When the (100) Al2As2InSb surface [I-4m2] (4.2 Å film) is calculated with HSE03, the theoretical band gap is 1.9 eV. We ran HSE06+BSE on Al4ZrSiO10 [Amm2] and found that its binding energy of the lowest direct exciton is 0.968 eV, its energy of the lowest bright exciton is 5.495 eV and its refractive index at 589 nm with excitons is 1.873.